Computed values

Calculations on lutetium incorporated on the barium sublattice (site 2 of 2) in NiBa4SbO8 (P2/m, no. 10) (1 out of 8) with PBEsol (remark: doubtful: it relaxed to a cell whose proportions differ from the given one's by over 8%) yield a net spin magnetic moment per cell of 3 μB and a highest spin magnetic moment among all atomic sites of 1.141 μB.